Compound & Symmetry & Case & Functional & Result \\
\hline
Mg$_2$In$_6$Sn & P$\bar{1}$ & - & DFT (r2SCAN) & mass density 6.26 g/cc; atomization energy per atom 2.39 eV/atom; DOS at E$_F$ 0.40 per eV per atom \\
As$_2$Te$_2$S & R$\bar{3}$m & - & HSE06 with spin-orbit coupling & E$_{inv}$ (HSE06, negative for inverted bands) 0.50 eV; energy gap E$_g$ from HSE06 with spin-orbit interaction 0.50 eV; topologically nontrivial band gap calculated with HSE06 0.00 eV \\
Sc3SnN & Pm-3m & - & DFT (r2SCAN) & v$_F$ (rms) 4.02 10⁵ m/s \\
alpha-Bi$_2$O$_2$(SeO$_3$) & - & - & r2SCAN, static, by perturbation theory & maximum static SHG coefficient for parallel polarizations 2.09 pm/V; static Kurtz–Perry effective NLO coefficient d$_{KP}$ 1.23 pm/V \\
Fe3C-type Pd$_3$Si & - & - & DFT (r2SCAN) & shear elastic modulus 48 GPa; E-modulus 132 GPa \\
stannite-type Cu$_2$HgSiTe$_4$ & - & temperature: 300 & Boltzmann equation in r2SCAN & BTE-calculated mean phonon thermal conductivity κ$_{ph}$ at room temperature using the r²SCAN functional 2.50 W/m·K; r2SCAN BTE phonon thermal conductivity κ$_{ph}$ in the direction of poorest heat conduction at room temperature 2.12 W/m·K; r2SCAN Boltzmann-transport lattice thermal conductivity anisotropy (highest/lowest direction) at room temperature 1.27; average relative linewidth ⟨Γ/ω⟩ at room temperature from the r2SCAN phonon Boltzmann equation 2.34 %; wave-like tunneling fraction of the lattice thermal conductivity at room temperature from the Boltzmann transport equation with r2SCAN 3.31 % \\
Pt$_7$Au$_2$ & P$\bar{3}$1m & - & r2SCAN+rVV10 & shear elastic modulus 56 GPa; E-modulus 156 GPa \\
Li$_2$In$_2$GeS$_6$(010) surface & Cc & - & r2SCAN+rVV10 & specific surface energy 0.53 J/m^2 \\